Calculated properties

| Compound | Case | Functional | Remark | Result |
|---|---|---|---|---|
| O vacancy decorated with SH near the interface of amorphous Al2O3 on amorphous InGaZnO4 | 0.6 Å into the amorphous Al2O3 from interface 1 | HISS | one site in one model; a lower structure may be missing; the passivant doesn't stay bonded at the defect; not checked against measurements | passivation reaction energy (negative if exothermic) exchanging atoms with orthorhombic S8 and H2 molecules (Fermi level at mid-gap of amorphous InGaZnO4) 0.82 eV; E_reaction (passivation by H2S, −1/2 H2) at EF = E_midgap of a-InGaZnO4, negative for exothermic 1.31 eV |
| a Si dangling bond (backed by three O) with added SH near the interface of SiO2 on the polar faces of 4H-SiC | 4.6 Å into the amorphous SiO2 from interface 1, the Si face, (0001), of 4H-SiC against SiO2 | HSE06 hybrid DFT | one site in one model; the site was built around H, so may be tight; a lower structure may be missing; not checked against measurements | passivation reaction energy (negative if exothermic) exchanging atoms with orthorhombic S8 and H2 molecules (Fermi level at mid-gap of 4H-SiC) -1.82 eV; passivation reaction energy (negative if exothermic) from H2S, releasing 1/2 H2 (Fermi level at mid-gap of 4H-SiC) -1.39 eV |
| Si dangling bond (backed by two N and one O) with added SH near the interface of Si4O5N2 on Si(001) | 1.9 Å into the amorphous Si4O5N2 from interface 1 | HISS | one site in one model; the site was built around H, so may be tight; a lower structure may be missing; not checked against measurements | passivation reaction energy (negative if exothermic) exchanging atoms with orthorhombic S8 and H2 molecules (Fermi level at mid-gap of Si) -1.59 eV; energy change on passivation by H2S, giving off 1/2 H2, with the Fermi level at the centre of the silicon band gap (negative if energy is released) -1.09 eV |
| Si dangling bond (backed by one Ge, one O and one Si) with added SH near the interface of HfO2/SiO2 on Si0.75Ge0.25(001) strained to Si | 0.6 Å into the Si0.75Ge0.25 from interface 1, the upper (001) face of Si0.75Ge0.25 against SiO2 | HISS | one site in one model; the site was built around H, so may be tight; a lower structure may be missing; not checked against measurements | passivation reaction energy (negative if exothermic) exchanging atoms with orthorhombic S8 and H2 molecules (Fermi level at mid-gap of Si0.75Ge0.25) -1.56 eV; passivation reaction energy (negative if exothermic) from H2S, releasing 1/2 H2 (Fermi level at mid-gap of Si0.75Ge0.25) -1.06 eV |